formula & space group & theory & result \\
\hline
SnK$_2$Cl$_2$F$_4$ & I4/mmm, #139 & DFT (r2SCAN) & average volume of potassium atoms by Bader partitioning 21.5 Å³; average volume of tin atoms by Bader partitioning 10.2 Å³; average volume of chlorine atoms by Bader partitioning 37.1 Å³; average volume of fluorine atoms by Bader partitioning 17.4 Å³ \\
Ni$_{12}$Y & I4/mmm, #139 & DFT (r2SCAN) & average volume of yttrium atoms by Bader partitioning 13.5 Å³; average volume of nickel atoms by Bader partitioning 11.7 Å³ \\